Cu3PO4 (P-3m1) by DFT-r2SCAN → hole polaron level above the VBM 1.14 eV, stabilisation energy of the self-trapped hole relative to the delocalised hole 0.50 eV
KNaSe2O7 (P-1) by DFT-r2SCAN → hole polaron level above the VBM 2.46 eV, stabilisation energy of the self-trapped hole relative to the delocalised hole 1.001 eV
Bi2SiO5 (Cmc21) by DFT-r2SCAN → hole polaron level above the VBM 1.16 eV, stabilisation energy of the self-trapped hole relative to the delocalised hole 0.32 eV
hexagonal KCdCO3F (P-6c2) by r2SCAN+rVV10 → hole polaron level above the VBM 2.21 eV, stabilisation energy of the self-trapped hole relative to the delocalised hole 1.066 eV
triclinic Al3Ba3N5 (P-1) by DFT-r2SCAN → hole polaron level above the VBM 1.01 eV, stabilisation energy of the self-trapped hole relative to the delocalised hole 0.297 eV
Ba3Y2O6 (I4/mmm) by DFT-r2SCAN → hole polaron level above the VBM 1.40 eV, stabilisation energy of the self-trapped hole relative to the delocalised hole 0.454 eV
monoclinic Ta2P4O15 (P2_1) by DFT-r2SCAN → hole polaron level above the VBM 2.84 eV, stabilisation energy of the self-trapped hole relative to the delocalised hole 1.265 eV
Sr3Ga2O6 (I4/mmm) by DFT-r2SCAN → hole polaron level above the VBM 0.82 eV, stabilisation energy of the self-trapped hole relative to the delocalised hole 0.24 eV
scandium orthoaluminate perovskite by DFT-r2SCAN → hole polaron level above the VBM 1.77 eV, stabilisation energy of the self-trapped hole relative to the delocalised hole 0.429 eV
tetragonal ZnHgCa2S4 (I-42m) by DFT-r2SCAN → hole polaron level above the VBM 1.06 eV, stabilisation energy of the self-trapped hole relative to the delocalised hole 0.21 eV
orthorhombic bismuth orthotantalate (Pnna) by DFT-r2SCAN → hole polaron level above the VBM 1.54 eV, stabilisation energy of the self-trapped hole relative to the delocalised hole 0.423 eV
orthorhombic Nb2Ba2O7 (Cmc2_1) by DFT-r2SCAN → hole polaron level above the VBM 2.09 eV, stabilisation energy of the self-trapped hole relative to the delocalised hole 0.54 eV